amorphous InGaZnO4, O atom (of a hydroxyl; neighbours Ga at 1.87 Å (which has 5 O), In at 2.10 Å (6 O); H at 0.995 Å; 1.0 Å from the defect) at interstitial H (charge +1; as a hydroxyl; nearest metals Ga at 2.3 Å, In at 2.6 Å, Ga at 2.6 Å, Zn at 2.7 Å and Ga at 2.9 Å)
functional: LAK with a full core hole on r²SCAN geometries
remark: such values missed their lab check; a learned potential made the glass
O K-edge absorption onset shift relative to the same atom without the defect: 2.53 eV
defect-induced shift of the same atom's O K-edge absorption centroid: 1.06 eV